Computed values

YPt2Pd3 (R-3m), (0001) surface, 21.1 Å film
functional: HSE06 hybrid DFT
electron work function: 4.09 eV